Simulation summary

Formula & Symmetry & Case & Functional & Remark & ¹⁷O A-tensor eigenvalue of smallest magnitude [MHz] & Oxygen-17 hyperfine interaction tensor eigenvalue with the middle absolute value [MHz] & Largest-magnitude principal value of the ¹⁷O hyperfine tensor [MHz] & Core-polarization contribution to the ¹⁷O isotropic hyperfine coupling constant [MHz] \\
\hline
wurtzite ZnO & P6_3mc & point defect Ni_Zn, charge +1, spin 3/2, about C3v symmetry, nucleus: O with 4 Zn at 1.96 to 2.00 Å, 3.22 Å from the atom with the most spin & HSE06 & - & 0.55 & 1.06 & 1.06 & -0.10 \\
rutile SnO2 & - & point defect Va_Sn, charge -3, spin 1/2, about C1 symmetry, nucleus: O with 2 Sn at 2.06 to 2.10 Å, with the most spin & HSE06 & - & 80.3 & 84.4 & -318 & 114 \\
α-quartz SiO2 & - & point defect Sc_Si, charge +1, spin 1, about C1 symmetry, nucleus: O with 1 Si at 1.66 Å, with the most spin & HSE06 & a lower, rearranged state exists & 38.9 & 45.9 & -158 & 58.6 \\
alpha-Al2O3 & R-3c & interstitial O, charge -1, spin 1/2, about C2 symmetry, nucleus: O with 3 Al at 1.84 to 1.99 Å and 1 O at 1.86 Å, part of the defect and with the most spin, mean of 2 alike & HSE06 & this charge is never the stable one & 23.2 & 23.7 & -228 & 71.0 \\
monoclinic HfO2 & P21/c & N on O's site next to Si on Hf's site, charge +2, spin 1/2, on the O site with 3 Hf at a mean 2.08 Å, about C1 symmetry, nucleus: O with 3 Hf at 2.04 to 2.12 Å, 2.61 Å from the atom with the most spin & HSE06 & - & -11.2 & -11.2 & -22.2 & 2.56 \\
InGaZnO4 & P2/m & Va_Ga-W_In associate, Ga and Zn ordered in rows, charge +1, spin 1/2, on the In site with 6 O at a mean 2.19 Å, about C1 symmetry, nucleus: O with 2 Zn at 1.96 to 1.97 Å and 1 Ga at 2.15 Å, with the most spin & HSE06 & not fully relaxed & 79.2 & 79.5 & -307 & 110 \\
monoclinic ZrO2 & - & point defect Sb_Zr, charge 0, spin 1/2, about C1 symmetry, nucleus: O with 3 Zr at 2.15 to 2.27 Å and 1 Sb at 2.28 Å, 2.28 Å from the atom with the most spin & HSE06 & this charge is never the stable one & -36.6 & -36.8 & -63.7 & 6.75 \\
bixbyite In2O3 & Ia-3 & N_O-Ge_In associate, charge +3, spin 1/2, on the In site with 6 O at a mean 2.19 Å, about C1 symmetry, nucleus: O with 1 Ge at 1.93 Å and 3 In at 2.19 to 2.28 Å, 2.87 Å from the atom with the most spin & HSE06 & - & -3.11 & -3.22 & -12.5 & 2.33 \\